First-principles data

1. MgMn$_{2}$Se$_{2}$Te (Imm2): PET-OMat-S (machine-learned potential) (remark: not the ground state) B$_{0}$ 44 GPa
2. Cd2HgSSe2 (P3m1): SevenNet-0 (machine-learned potential) B$_{0}$ 46 GPa
3. ordered CaZn$_{2}$Al$_{0.5}$Ga$_{1.5}$ (C222): PET-OMAD-S (machine-learned potential) B$_{0}$ 61 GPa
4. V$_{3}$Si$_{2}$Ge$_{4}$ (C2): PBEsol B$_{0}$ 162 GPa
5. NaLi5H4At2 (C222): PBEsol B$_{0}$ 26 GPa
6. MoCuPt (I4mm): PET-OMAD-S (machine-learned potential) B$_{0}$ 222 GPa
7. ZrPd$_{3}$Au$_{2}$ (Cmmm): EAM (force field) B$_{0}$ 145 GPa
8. AgNiSb$_{2}$ (P-3m1): PBEsol B$_{0}$ 96 GPa
9. LiMgP (R-3m): PET-OMAD-S+D3(BJ) (machine-learned potential) B$_{0}$ 58 GPa
10. InAl2NAs2 (Immm): PET-OMAD-S (machine-learned potential) B$_{0}$ 99 GPa
11. Pb$_{3}$GeSn$_{2}$ (P3m1): PBEsol B$_{0}$ 36 GPa
12. La$_{4}$CSeS$_{2}$ (P2/m): PBEsol B$_{0}$ 87 GPa
13. In$_{6}$P$_{5}$As (P-4m2): PBEsol B$_{0}$ 65 GPa
14. Ba$_{2}$AlO$_{3}$Br (P4/nmm): MACE-MPA-0+D3(BJ) (machine-learned potential) B$_{0}$ 48 GPa
15. CaMg2ZnBi2N6 (P1): PBEsol B$_{0}$ 104 GPa
16. Cs3AsO4 (P63): PBEsol B$_{0}$ 7 GPa
17. WPt (Amm2): HSE06 B$_{0}$ 324 GPa
18. YAgSe$_{2}$ (P3m1): PBEsol B$_{0}$ 63 GPa
19. ZrTa2Pd3Zn6 (Imm2): PBEsol B$_{0}$ 159 GPa
20. HfTiMoAu (P4mm): PBEsol B$_{0}$ 168 GPa
21. Y2ZnIn3 (Cm): SevenNet-0 (machine-learned potential) B$_{0}$ 60 GPa
22. CsKOsO$_{4}$ (I-4): MACE-MPA-0 (machine-learned potential) B$_{0}$ 18 GPa
23. Y$_{6}$InBiO$_{2}$ (Fm-3m): PBEsol B$_{0}$ 86 GPa
24. InGaAlN$_{3}$ (P3m1): PBEsol B$_{0}$ 169 GPa